With ωB97M-V//r2SCAN+rVV10, we obtain for benzene adsorbed on amorphous SiO2 with 4.1 F per nm² (coverage 0.69 per nm², intact) (remark: not checked against measurements; one small patch, and a learned potential made the glass; the surface is metastable, as it has a lower form) an electronic adsorption energy ΔE_ads, exothermic negative of -0.58 eV.